Formula, Symmetry, Functional, D_calc [g/cm3], Energy relative to the most stable decomposition products [meV atom⁻¹], Atomization energy per atom [eV/atom], Total density of states (TDOS) at E_F [per eV per atom]
CrLaGe₃, P6₃/mmc, PBE, 7.06, -6, 4.36, 0.44